Simulation summary

Crystal; System; Theory; Remark; Energy relative to AcB CaB stacking [meV per unit cell]; Interlayer separation measured between the facing planes of atoms [angstrom]; Potential step (top vacuum minus bottom vacuum) [mV]
bilayer of ZrSSe (S-Zr-Se from the bottom) on ZrSSe (Se-Zr-S from the bottom) with its upper layer shifted 1/6 of the cell's long diagonal from AcB BcA stacking; sites lettered from the bottom, anions in capitals, AcB CaB is at 1/3; r2SCAN+rVV10; not checked against measurements; 38.08; 3.342; -4.3